When La2NiRuO6 (P21/c) is calculated with r2SCAN meta-GGA, the ρ_calc is 7.23 g/cm^3, the E_hull (compound itself excluded from the hull) is -24 meV atom⁻¹ and the E_coh is 6.10 eV/atom.